trigonal Al₃BeC₄Ta (P3̄m1)
functional: r2SCAN meta-GGA
bulk modulus K: 190 GPa

tetragonal BeF₅Lu (P4/n)
functional: r2SCAN meta-GGA
computed energy gap: 7.45 eV

tetragonal potassium tetraiodopalladate (P4/mmm)
functional: HSE06 hybrid DFT
computed energy gap: 1.67 eV

cubic Cl₆CsThTl (F4̄3m)
functional: r²SCAN+rVV10
density ρ: 4.56 g/cm3
energy above the convex hull of competing phases: 56 meV atom⁻¹
crystal binding energy relative to isolated atoms: 4.16 eV/atom

tetragonal AlCuP₄Si₂ (I4̄)
functional: r2SCAN meta-GGA
density ρ: 3.04 g/cm3
energy above the convex hull of competing phases: -14 meV atom⁻¹
crystal binding energy relative to isolated atoms: 4.20 eV/atom

orthorhombic LaPb (Pmmm)
functional: r2SCAN meta-GGA
V/N: 31.8 A^3/atom

monoclinic Al₃Cu₃Ge₈Se₁₄ (C2)
functional: r2SCAN meta-GGA
ΔE_f: -0.37 eV/atom

cubic PbSr (Pm3̄m)
functional: DFT-LDA
net magnetization: 0.00 μB/atom

orthorhombic Pd₂Pt (Immm)
functional: DFT (PBEsol)
V/N: 14.7 A^3/atom

Mn4AlB4 (Immm)
functional: a learned potential, quasi-harmonic to first order, on a structure that the potential relaxed and DFT didn't
direction-averaged linear CTE at 300 K (MLIP): 8.4 10⁻⁶/K
mean α_L (ML potential, 300–1000 K): 10.4 10⁻⁶/K
Grüneisen γ (300 K, ML potential): 1.57
constant-volume temperature derivative of pressure at 300 K from a machine-learned force field: 5.27 MPa/K
MLIP-predicted coefficient of thermal expansion α_a at 300 K: 6.7 10⁻⁶/K
linear thermal expansion coefficient along the b axis at 300 K from a machine-learned potential: 8.4 10⁻⁶/K

orthorhombic GaITe (Pnnm), gap: own, wavelength: 589, thickness: 500
functional: r²SCAN+rVV10 with independent particles and r²SCAN+rVV10's gap, where absorption reaches 1 per μm
photon energy at which the absorption coefficient reaches 1 μm⁻¹: 2.03 eV

orthorhombic Br₃InPb (Cmcm)
functional: HSE06 hybrid DFT
computed lowest direct bandgap: 2.79 eV

α-ThSi2-type lanthanum digermanide
functional: r²SCAN+rVV10
V/N: 23.8 A^3/atom

trigonal Os₃SiTi₂ (P3̄m1)
functional: r2SCAN meta-GGA
net magnetization: 0.00 μB/atom

monoclinic BeF₆Ge₂ (C2)
functional: r²SCAN+rVV10
remark: without LO-TO splitting
ω_max(Γ): 808 cm-1

orthorhombic CaP₂Si (P2₁2₁2₁)
functional: r²SCAN, at 300 K with vibrations
equilibrium volume at 300 K (r2SCAN + phonons): 21.69 A^3/atom